According to LDA, Xe (xenon) (P6₃/mmc, No. 194) (at 4.5 GPa) has a lowest q = 0 optical phonon frequency ν_opt (minus sign if imaginary) of 47.11 cm-1.

According to rMS-RPBEl, CaMgYTaO₆ (F-43m, No. 216) has a formation energy per atom of -2.75 eV atom⁻¹.

According to MGGAC, TaPdTe₄ (Cm, No. 8) (+1% biaxial strain in the (100) plane, other dimensions held) has a density of states within about 0.2 eV of the Fermi energy of 0.559 states/eV per atom.

At the r2SCAN level, Ti₃Te₄ (R-3, No. 148) (+2% biaxial strain in the (0001) plane) shows a calculated band gap of 0.00 eV.

At the r2SCAN+D3(BJ) level, Mo2NbSnS8 (Amm2) (-1.6% uniaxial strain along [001]) shows a longest center-to-vertex distance in the Sn coordination polyhedron of 2.588 Å and an average lateral strain of 0.452 %.

According to r2SCAN, Hf₃Rh₂AuAl₃ (P-62m, No. 189) has a formation energy per atom of -0.83 eV atom⁻¹.

According to PBEsol, MgCdZn₄Se₆ (P3m1, No. 156) (-2.25% uniaxial strain along [1-100], other dimensions held) has an average electron effective mass of 0.10 m0.

At the r2SCAN+D3(BJ) level, AsFCl₂ (Cm, No. 8) (remark: doubtful: it relaxed to a cell whose proportions differ from the given one's by over 8%) shows a mean atomic volume of 25.6 Å^3/atom.